Formula & Space group & Case & Functional & Remark & Result \\
\hline
CH₃CNC(CH₂)CH₂(a) → CH₂C(CH₂)NCCH₂(a) + H(a) on the Al-terminated (001) face of θ-CuAl₂ & - & - & rev-vdW-DF2 & this method missed its lab check; the surface itself rearranges & activation barrier relative to the adsorbed reactant 0.97 eV \\
β-Si3N4(0001) with 6.0 OH and 6.0 NH per nm² & - & reaction O-H* + HfCl4 → O-HfCl3* + HCl (first ligand exchange), 1.50 nm² cell & transition-state theory on RPBE//r²SCAN+rVV10 & r2SCAN+rVV10 missed its lab check on barriers; a lower path may exist; the products lie above the transition state & log10 r (r in s⁻¹ per free site), from the gas phase at 1 Torr and 100 °C -20.6; log10 r (r in s⁻¹ per free site), from the gas phase at 1 Torr and 200 °C -16.2; log10 r (r in s⁻¹ per free site), from the gas phase at 1 Torr and 300 °C -13.4; log10 r (r in s⁻¹ per free site), from the gas phase at 1 Torr and 400 °C -11.4 \\
solid Ru(tfac)2(CO)2 & - & disordered molecular crystal modeled as ordered, space group P1̄, 2 formula units in the primitive cell & r²SCAN+rVV10//rev-vdW-DF2 & the same calculation in rev-vdW-DF2 missed its lab check on differences between like compounds; melting and decomposition are ignored & log₁₀[p_vap(0 °C)/Pa] -4.4; log₁₀[p_vap(25 °C)/Pa] -2.5; log₁₀[p_vap(50 °C)/Pa] -1.0; log₁₀[p_vap(100 °C)/Pa] 1.5; solid–vapour equilibrium temperature at 1 Torr 387 K \\
a-InGaZnO₄ at a low density of 5.53 g/cm³ & - & O atom (bonded to 2 Ga and 1 Zn; 3.43 Å from the defect) at an O vacancy (charge +2; the missing O was bonded to 2 In and 2 Ga; nearest metals In at 2.3 Å, Ga at 2.5 Å, In at 2.6 Å, Ga at 3.0 Å and Ga at 3.3 Å) & r2SCAN & such values missed their lab check; a learned potential made the glass & C_Q(¹⁷O) -5.22 MHz; ηQ 0.72 \\
bare copper(111) & - & reaction CH3S* + H2O → MeSH + OH* at a full inhibitor layer of methanethiol (bound by MeSH → CH3S* + ½ H2; 6.1 per nm²), simulation cell cross-section 1.48 nm² & r²SCAN+rVV10 & this method missed its lab check on layers' densities and losses & reaction energy to the adsorbed products, relative to the separated reactants 0.60 eV; E(separated products) − E(separated reactants) 1.05 eV; E_des of the gaseous product 0.45 eV \\
bare ruthenium(0001) & - & reaction MoOF4 → MoF4* + O*, simulation cell cross-section 1.01 nm² & RPBE//r²SCAN+rVV10 & r2SCAN+rVV10 missed its lab check on barriers; a lower path may exist; a structure isn't fully relaxed; an unconfirmed saddle & transition-state energy relative to the separated reactants 0.18 eV \\
single Na atom adsorbed on a free-standing 1H-MoS₂ monolayer containing one substitutional Nb at one Mo site & - & where the atom settles on the sheet & r²SCAN+rVV10 & - & Bader partial charge of sodium 0.91 e; site-projected moment of Na (Hirshfeld scheme) 0.00 Bohr magnetons; N↑ − N↓ 0 Bohr magnetons; nearest-neighbor Na–S distance 2.75 angstrom; nearest-neighbor Na–Nb distance 3.57 angstrom \\
OH-terminated amorphous Al₂O₃ (7.2 OH nm⁻²) & - & reaction O-H* + Mo(NMe2)4 → O-Mo(NMe2)3* + HNMe2 (Mo(NMe2)4 = tetrakis(dimethylamido)molybdenum) at a full inhibitor layer of acetylacetone (enol) (bound by Hacac + OH* → C5H7O2* + H2O; 3.6 per nm²), 1.11 nm² slab cell, gas phase at 10 Pa & transition-state theory on HSE06-D3(BJ)//r²SCAN+rVV10 & not checked against measurements; a surface atom is drawn up, over an unknown barrier; an unconfirmed saddle; one patch of a glass that a learned potential made; the slab has a lower form; with estimated vibrations & log10(net TOF / s⁻¹) at 150 °C, without competing reactions -39.3; log10(net TOF / s⁻¹) at 250 °C, without competing reactions -32.8; log10(net TOF / s⁻¹) at 350 °C, without competing reactions -28.4 \\
Ag₅Sr & P6/mmm, No. 191 & - & RPBE + Boltzmann transport & the same calculation in r2SCAN missed its lab check & electrical resistivity due to phonon scattering at 295 K, current along a 11.7 micro-ohm cm; ρc(295 K), phonon-limited 4.90 micro-ohm cm; phonon-limited electrical resistivity at 295 K, averaged over directions 7.99 micro-ohm cm \\
OH-terminated amorphous HfO₂ (6.7 OH nm⁻²) & - & reaction [C6H6N]* + Hf(MeCp)2Me2 → Me* + [C6H6N]Hf(MeCp)2Me (Hf(MeCp)2Me2 = dimethylbis(methylcyclopentadienyl)hafnium) at a full inhibitor layer of aniline (bound by aniline + OH* → C6H6N* + H2O; 4.2 per nm²), 1.19 nm² slab cell, gas phase at 10 Pa & transition-state theory on optB88-vdW//r²SCAN+rVV10 & not checked against measurements; a higher saddle may lie on the way; crowded by its periodic images; from a constrained structure, not a true saddle; one patch of a glass that a learned potential made; with estimated vibrations & log10(net TOF / s⁻¹) at 150 °C, without competing reactions -19.8; log10(net TOF / s⁻¹) at 250 °C, without competing reactions -16.6; log10(net TOF / s⁻¹) at 350 °C, without competing reactions -14.4 \\
cyclo[CH₂CH₂CH₂CH₂CH](a) → cyclo[CH₂CH₂CH₂CHCH](a) + H(a) step on a Mo₃Si(110) slab with Si termination & - & - & r²SCAN+rVV10//rev-vdW-DF2 & not checked against measurements & ΔrE for separately adsorbed species 0.71 eV \\
amorphous In-Ga-Zn oxide (In:Ga:Zn = 3:1:1) & - & O atom (bonded to 2 In and 1 Ga; 2.65 Å from the defect) at interstitial H (charge -1; as H on metal; nearest metals Ga at 1.7 Å, In at 1.8 Å, Zn at 2.7 Å, In at 3.2 Å and In at 3.3 Å) & LAK on r²SCAN geometries & such values missed their lab check; a learned potential made the glass; usually not the lowest form at this charge & C_Q(¹⁷O) 2.68 MHz \\
amorphous In-Ga-Zn oxide (In:Ga:Zn = 2:1:1) & - & O atom (bonded to 4 In; 3.02 Å from the defect) at an O vacancy holding one H (charge +1; as H on metal; the missing O was bonded to 1 In, 1 Ga and 1 Zn; nearest metals Zn at 1.7 Å, In at 2.1 Å, Ga at 2.5 Å, Ga at 3.0 Å and Zn at 3.6 Å) & r2SCAN & such values missed their lab check; a learned potential made the glass; includes a lasting rearrangement of the glass & C_Q(¹⁷O) -1.55 MHz; ηQ 0.84 \\
asymmetric Σ9 [11̄0] tilt boundary in face-centred cubic aluminum with boundary plane (5 5 11) in one grain and (1 1 13) in the other & - & - & r2SCAN & not checked against measurements; may depend on the cell's size & work of decohesion to relaxed, pristine free surfaces 1.66 J/m2 \\
gaseous SiCl4(PMe3) & - & name: tetrachloro(trimethylphosphine)silicon & ωB97X-D3(BJ) & - & max. bond angle Cl-Si-P 180 deg \\
an SnS-type monolayer of SnTe & - & at +1% biaxial strain, relaxed from a polar start & PBEsol with spin-orbit coupling & not checked against measurements; it has no polar well & valence-band maximum (VBM) energy referenced to the upper vacuum level, at a fraction 0.80 of the path from Γ to Y -4.077 eV; EC − E_vac,top at 0.83 of the Γ→Y path -3.581 eV \\
β-Sn (212) twin boundary & - & - & PBEsol & the same calculation in r2SCAN missed its lab check; may depend on the cell's size; the boundary is a wide layer & specific grain boundary energy 0.277 J/m2 \\
non-crystalline In-Zn oxide of metal composition In:Zn = 5:1 & - & H atom (neighbours Zn at 1.71 Å (which has 3 O), In at 1.79 Å (3 O); nearest O at 2.80 and 3.07 Å) at an O vacancy holding one H (charge +1; as H on metal; the missing O was bonded to 1 In and 2 Zn; nearest metals In at 1.8 Å, Zn at 2.1 Å, Zn at 2.7 Å, In at 3.6 Å and In at 3.6 Å) & LAK on r²SCAN geometries & such values missed their lab check, which had only other elements; a learned potential made the glass & quadrupolar coupling C_Q(²H) 0.081 MHz; ηQ 0.13 \\
decomposition of surface-bound CH₂C(C)CH₂ to surface-bound CH₂CC and CH₂ on aluminum-terminated RuAl(100) & - & - & harmonic transition-state theory on rev-vdW-DF2 & this method missed its lab check on barriers & log10 of the forward rate coefficient in s⁻¹ at 200 °C -9.4; log10 of the forward rate coefficient in s⁻¹ at 300 °C -5.3; log10 of the forward rate coefficient in s⁻¹ at 400 °C -2.5; log10 kb (s⁻¹ per site, unit coverages) at 300 °C 3.4 \\
the gas-phase dissociative electron attachment e⁻ + Ta(allyl)Cl4 → Ta(allyl)Cl3 + Cl⁻ & - & - & r²SCAN-D4//ωB97X-D3(BJ) & not checked against measurements & Eth (thermochemical, 0 K) -0.19 eV \\
fragmentation of surface-bound Mo(NH₂)(CO)₃ into surface-bound Mo(NH₂)(CO)₂ and CO on the (001) face of beta-Mo₂N terminated by molybdenum and nitrogen & - & - & RPBE//rev-vdW-DF2 & this method puts whole depositions too far uphill; the surface itself rearranges & ΔrE for separately adsorbed species -0.80 eV \\
an intermediate of the gas-phase ligand exchange Ni(CH2CHCH2)2 + AlCl3 → Ni(CH2CHCH2)Cl + Al(CH2CHCH2)Cl2 & - & singlet, with both the old and the new bonds & ωB97X-D3(BJ) & - & molar entropy at 298 K and 1 bar referenced to the isolated reactants -163.0 J/(mol K); Σq_Hirshfeld (atoms of reactant 1) 0.23 e \\
(Y, Nb):ZrO₂, antipolar orthorhombic Pbca, Y/(all cations) = 12.5%, Nb/(all cations) = 12.5% & - & zero stress, one Zr₂₄Y₄Nb₄O₆₄ special quasirandom structure (SQS) & LDA & not checked against measurements & smallest pseudocubic lattice constant 4.998 angstrom; second-longest pseudocubic lattice parameter 5.046 angstrom; longest pseudocubic axis 5.214 angstrom \\
MoSi₂ & I4/mmm, No. 139 & free-standing (101) slab, 0.59 nm thick,, 6-atomic-layer slab, both surfaces Si-terminated, unrelaxed spacing of 0.99 Å to the subsurface Mo layer, ordered Cl adlayer (7.4 atoms/nm²) on the top surface, T = 300 K, transport along [11̄1̄] & PBEsol on rescaled r²SCAN geometries & not checked against measurements; the adsorbed atoms are so close that they probably repel and overlap & G_ball/W (ΔEF = -0.2 eV) 2.29 G₀/nm; G_ball/W (ΔEF = -0.1 eV) 2.60 G₀/nm; G_ball/W (ΔEF = +0.1 eV) 2.65 G₀/nm; G_ball/W (ΔEF = +0.2 eV) 2.26 G₀/nm \\